Simulation summary

formula	symmetry	system	functional	remark	result
In2TeO	Ima2	-	DFT (r2SCAN)	-	average volume per atom 30.1 Å³ per atom
ordered Sn0.5Ge0.5	Fm-3m	-	DFT (PBE)	-	near-Fermi-level density of states (DOS, window half-width ≈ 0.2 eV) 0.556 states/eV per atom; ⟨vF⟩ 13.14 10⁵ m/s
Al6Ni2TaTi3	P2/m	-	DFT (PBEsol)	-	ΔEf -0.44 eV per atom
ScVSi2	Pmn21	+2% biaxial strain in the (001) plane	DFT (PBE)	-	cell parameter a 3.693 Å; b 6.889 Å; c lattice constant 4.996 Å; crystallographic density Dx 3.973 g/cm3; mean nearest-neighbor separation 2.509 Å; minimum distance from Si to its nearest neighbors 2.423 Å
HgZnSe2	P3m1	-	DFT (PBEsol)	-	cell parameter a 4.140 Å; c lattice constant 6.870 Å; crystallographic density Dx 6.904 g/cm3; mean nearest-neighbor separation 2.500 Å
C15 ZrMn2	Fd-3m	-	PET-OMat-S (machine-learned potential)	-	average volume per atom 14.5 Å³ per atom
GeHf2O6	C222	(100) in-plane biaxial strain of +2%	DFT (r2SCAN)	doubtful	reciprocal of the direction-averaged inverse hole effective mass 2.801 m₀
Mo2WSi6	C222	-	PET-MAD-S 1.6 (machine-learned potential)	-	average volume per atom 13.3 Å³ per atom
cupric oxide (CuO)	P4_2/mmc	+3% biaxial strain in (001), no Poisson relaxation	PBEsol+D3(BJ)	-	theoretical bandgap energy 0.00 eV
PtSSe	P-1	-	DFT (PBE)	-	near-Fermi-level density of states (DOS, window half-width ≈ 0.4 eV) 0.193 states/eV per atom
NbCr2RuCN	Pm	-1% biaxial strain in the (001) plane	SevenNet-0 (machine-learned potential)	doubtful: it relaxed to a cell whose proportions differ from the given one's by over 8%	average volume per atom 11.4 Å³ per atom
CrAu2MgF7	Imma	-	PBE+U	-	net magnetization 0.27 Bohr magnetons per atom
ordered CrI0.5Br2.5	-	2D sheet, in-plane strain: -1%, biaxial	r²SCAN+rVV10	doubtful	ionization energy 6.66 eV
Fe3PdCo3	R3	-	DFT (r2SCAN)	-	net magnetization 2.01 Bohr magnetons per atom
cadmium metastannate (CdSnO3)	C2/m	+1.2% axial strain in the [010] direction	TPSS	doubtful	reciprocal of the direction-averaged inverse hole effective mass 2.706 m₀
Zn7S4Se3	R3m	(0001) in-plane biaxial strain of -1.2%	DFT (PBEsol)	-	average volume per atom 20.2 Å³ per atom